Simulation summary

[DFT-r2SCAN] Ir₂PdGe [No. 11]: density = 15.52 g/cm^3, energy relative to competing phases = 88 meV per atom, crystal binding energy relative to isolated atoms = 5.75 eV per atom, density of states at the Fermi level = 0.57 per eV per atom
[DFT-r2SCAN] Ta₄Si₃ [No. 62]: density = 12.31 g/cm^3, energy relative to competing phases = 91 meV per atom, crystal binding energy relative to isolated atoms = 7.09 eV per atom, density of states at the Fermi level = 0.52 per eV per atom
[r²SCAN+rVV10] CoGa2Se3 [P-3m1]: density = 5.58 g/cm^3, energy relative to competing phases = 65 meV per atom, crystal binding energy relative to isolated atoms = 3.71 eV per atom, density of states at the Fermi level = 0.15 per eV per atom
[r²SCAN+rVV10] ordered AlTe₀.₅S₂.₅ [No. 12]: density = 3.30 g/cm^3, energy relative to competing phases = 24 meV per atom, crystal binding energy relative to isolated atoms = 3.94 eV per atom